When a phosphorus atom occupying an oxygen lattice site (P_O) in romarchite (SnO) is calculated with DD-RSH-CAM, the nearest-neighbour P–Sn distance, charge state -1 is 2.51 Å and the off-center displacement of P (charge state -1) is 0.12 Å.